Computed values

[harmonic transition-state theory on rev-vdW-DF2] Cl loss from adsorbed AlCl₃ to give AlCl₂* and Cl* on Al/Sc-terminated Al₃Sc(111) with 16.4 atoms/nm² of predeposited Al, slab area 1.16 × 10⁻¹⁴ cm² per cell (remark: this method missed its lab check on clean surfaces' barriers; the surface itself rearranges; an adsorbed state may be short-lived; may be too fast, as any rise to the separated fragments isn't counted; further bonds break past the saddle): log10 of the forward rate coefficient in s⁻¹ at 200 °C = 7.8, log10 of the forward rate coefficient in s⁻¹ at 300 °C = 8.7, log10 of the forward rate coefficient in s⁻¹ at 400 °C = 9.3
[harmonic transition-state theory on RPBE//rev-vdW-DF2] Ir(hfac)(CO)* → Ir(CO)* + hfac* on the Ir(100) surface, hfac: hexafluoroacetylacetonate (remark: a bond is so stretched that an adsorbate may be little more than its pieces; the barrier may be too low, as DFT didn't follow the whole path): log10 of the forward rate coefficient in s⁻¹ at 200 °C = 4.9, log10 of the forward rate coefficient in s⁻¹ at 300 °C = 6.2, log10 of the forward rate coefficient in s⁻¹ at 400 °C = 7.2
[harmonic transition-state theory on optB88-vdW//rev-vdW-DF2] surface reaction RhCl(CO)₂(ads) + H(ads) → Rh(CO)₂(ads) + HCl(ads) on Rh(211) bearing 11.2 preadsorbed H per nm², slab area 1.07 × 10⁻¹⁴ cm² per cell (remark: the same calculation in rev-vdW-DF2 missed its lab check on clean surfaces' barriers; the barrier may be too low, as DFT didn't follow the whole path; DFT didn't follow the whole path; may be too fast, as any rise to the separated fragments isn't counted): 200 °C forward rate constant per site at unit coverages, log10(k/s⁻¹) = 0.3, 300 °C forward rate constant per site at unit coverages, log10(k/s⁻¹) = 2.9, 400 °C forward rate constant per site at unit coverages, log10(k/s⁻¹) = 4.7
[harmonic transition-state theory on rev-vdW-DF2] the reaction Ni(tmeda)Cl2* → Ni(CH3N(CH3)CH2CHN(CH3)CH3)Cl2* + H* on Ni/Si-terminated NiSi(010) (axes b < a < c), tmeda: tetramethylethylenediamine (remark: this method missed its lab check on barriers; the surface itself rearranges; the path may rise further; a lower path, on which other bonds change too, may exist; it probably has a faster way to split; only an estimate, as no saddle converged; further bonds break past the saddle): log10 of the forward rate coefficient in s⁻¹ at 200 °C = -1.4, log10 of the forward rate coefficient in s⁻¹ at 300 °C = 1.2, log10 of the forward rate coefficient in s⁻¹ at 400 °C = 2.9, log10 of the reverse rate coefficient in s⁻¹ per surface site at 300 °C, for unit coverages of the reacting species = -1.0, log10 of the probability of reaction per surface impingement from the gas at 300 °C = 0.0
[harmonic transition-state theory on rev-vdW-DF2] reaction Ru(chd)(CO)3* + O* → Ru(chd)(CO)2* + CO2* on Ru(10-15) precovered with 5.9 O per nm², 1.69 nm² cell, chd: 1,3-cyclohexadiene (remark: this method missed its lab check on clean surfaces' barriers; a ligand is bound by another atom than usual; the layer rearranges into a higher form than its reference, and a lower one may exist; an adsorbed state may be short-lived; the barrier may be far too high, as the path may not begin at the reactant's lowest pose; the search may have missed a lower arrangement of the layer; may be too fast, as any rise to the separated fragments isn't counted): 200 °C forward rate constant per site at unit coverages, log10(k/s⁻¹) = -2.8, 300 °C forward rate constant per site at unit coverages, log10(k/s⁻¹) = 0.1, 400 °C forward rate constant per site at unit coverages, log10(k/s⁻¹) = 2.0
[harmonic transition-state theory on optB88-vdW//rev-vdW-DF2] cleavage of the Al–N(CH₃)₂ bond in Al(N(CH₃)₂)(acac)* to form Al(acac)* and N(CH₃)₂* on Al/Ru-terminated RuAl(110), acac: acetylacetonate (remark: the same calculation in rev-vdW-DF2 missed its lab check on barriers): log10 of the forward rate coefficient in s⁻¹ at 200 °C = 3.0, log10 of the forward rate coefficient in s⁻¹ at 300 °C = 4.6, log10 of the forward rate coefficient in s⁻¹ at 400 °C = 5.7, log10 of the reverse rate coefficient in s⁻¹ per surface site at 300 °C, for unit coverages of the reacting species = 9.6
[harmonic transition-state theory on optB88-vdW//rev-vdW-DF2] reaction AlH₃(N(CH₃)₃)* → AlH₃* + N(CH₃)₃* on Mo(110) carrying 10.7 preadsorbed O per nm², slab area 1.12 × 10⁻¹⁴ cm² per cell (remark: the same calculation in rev-vdW-DF2 missed its lab check on clean surfaces' barriers; the layer rearranges into a higher form than its reference, and a lower one may exist; an adsorbed state may be short-lived; it may split as it lands; the layer has a lower arrangement that the search missed; only an estimate, as no saddle converged; may be too fast, as any rise to the separated fragments isn't counted; further bonds break past the saddle): log10 of the forward rate coefficient in s⁻¹ at 200 °C = 2.7, log10 of the forward rate coefficient in s⁻¹ at 300 °C = 4.7, log10 of the forward rate coefficient in s⁻¹ at 400 °C = 6.2
[harmonic transition-state theory on RPBE//rev-vdW-DF2] loss of the CH₃NC(CH₂)NCH₃ ligand from adsorbed Cu(CH₃NC(CH₂)NCH₃), leaving Cu* and CH₃NC(CH₂)NCH₃* on Al/Cu-terminated θ-CuAl₂(101) (remark: the saddle has no imaginary mode on a rigid slab): log10 of the forward rate coefficient in s⁻¹ at 200 °C = 7.7, log10 of the forward rate coefficient in s⁻¹ at 300 °C = 8.6, log10 of the forward rate coefficient in s⁻¹ at 400 °C = 9.3, log10 of the reverse rate coefficient in s⁻¹ per surface site at 300 °C, for unit coverages of the reacting species = 6.8
[harmonic transition-state theory on rev-vdW-DF2] the reaction SiCl4* → SiCl3* + Cl* on Si-terminated IrSi(011) (axes b < a < c) precovered with 10.2 P per nm², 1.57 nm² cell (remark: this method missed its lab check on clean surfaces' barriers; DFT didn't follow the whole path): log10 of the forward rate coefficient in s⁻¹ at 200 °C = 5.3, log10 of the forward rate coefficient in s⁻¹ at 300 °C = 6.5, log10 of the forward rate coefficient in s⁻¹ at 400 °C = 7.4, log10 of the probability of reaction per surface impingement from the gas at 300 °C = -6.5
[harmonic transition-state theory on r²SCAN+rVV10//rev-vdW-DF2] dissociation of adsorbed Hf(NH)F₃ into adsorbed Hf(NH)F₂ and F on the Hf/N-terminated HfN(100) surface (remark: the same calculation in rev-vdW-DF2 missed its lab check on barriers): log10 of the forward rate coefficient in s⁻¹ at 200 °C = -2.0, log10 of the forward rate coefficient in s⁻¹ at 300 °C = 0.7, log10 of the forward rate coefficient in s⁻¹ at 400 °C = 2.7, log10 of the reverse rate coefficient in s⁻¹ per surface site at 300 °C, for unit coverages of the reacting species = 6.1
[harmonic transition-state theory on RPBE//rev-vdW-DF2] the reaction Al(CH3)2Cl* → Al(CH3)Cl* + CH3* on Al/Ni-terminated NiAl(110) precovered with 3.2 PF3 per nm², 0.94 nm² cell (remark: it may split as it lands; may be too fast, as any rise to the separated fragments isn't counted; the reactant is unbound in this method, so this means little): log10 of the forward rate coefficient in s⁻¹ at 200 °C = 6.9, log10 of the forward rate coefficient in s⁻¹ at 300 °C = 7.8, log10 of the forward rate coefficient in s⁻¹ at 400 °C = 8.5
[harmonic transition-state theory on RPBE//rev-vdW-DF2] dissociation of adsorbed SiCl₃I into adsorbed SiCl₃ and I on the Si/Ti-terminated Ti₅Si₃(0001) surface (remark: the program warned about an electronic state; it probably has a faster way to split): log10 of the forward rate coefficient in s⁻¹ at 200 °C = 9.5, log10 of the forward rate coefficient in s⁻¹ at 300 °C = 10.1, log10 of the forward rate coefficient in s⁻¹ at 400 °C = 10.4, log10 of the reverse rate coefficient in s⁻¹ per surface site at 300 °C, for unit coverages of the reacting species = -9.3, log10 of the probability of reaction per surface impingement from the gas at 300 °C = 0.0
[harmonic transition-state theory on RPBE//rev-vdW-DF2] surface reaction MoF₆_ad → MoF₅_ad + F_ad on Si-terminated MoSi₂(112) (tetragonal phase) in the presence of 19.4 coadsorbed Mo per nm², slab area 1.24 × 10⁻¹⁴ cm² per cell (remark: an adsorbed state may be short-lived; may be too fast, as any rise to the separated fragments isn't counted; further bonds break past the saddle): log10 of the forward rate coefficient in s⁻¹ at 200 °C = 13.0, log10 of the forward rate coefficient in s⁻¹ at 300 °C = 13.0, log10 of the forward rate coefficient in s⁻¹ at 400 °C = 13.0
[harmonic transition-state theory on optB88-vdW//rev-vdW-DF2] reaction Co(EtCp)2* → Co(EtCp)* + (EtCp)* on Si-terminated CoSi2(111) precovered with 8.1 H per nm², slab area 1.49 × 10⁻¹⁴ cm² per cell (remark: the same calculation in rev-vdW-DF2 missed its lab check on clean surfaces' barriers; the layer has a lower arrangement that the search missed; the saddle is mainly another motion than the bond's breaking; may be too fast, as any rise to the separated fragments isn't counted): log10 of the forward rate coefficient in s⁻¹ at 200 °C = -0.7, log10 of the forward rate coefficient in s⁻¹ at 300 °C = 1.9, log10 of the forward rate coefficient in s⁻¹ at 400 °C = 3.7
[harmonic transition-state theory on rev-vdW-DF2] reaction SiH₃N(CH₃)₂* → SiH₂N(CH₃)₂* + H* on Ru/Si-terminated CsCl-type RuSi(110) precovered with 14.4 Si per nm², slab area 0.97 × 10⁻¹⁴ cm² per cell (remark: this method missed its lab check on clean surfaces' barriers; the surface itself rearranges; may be too fast, as any rise to the separated fragments isn't counted): log10 of the forward rate coefficient in s⁻¹ at 200 °C = 4.9, log10 of the forward rate coefficient in s⁻¹ at 300 °C = 6.3, log10 of the forward rate coefficient in s⁻¹ at 400 °C = 7.3, log10 of the probability of reaction per surface impingement from the gas at 300 °C = -5.8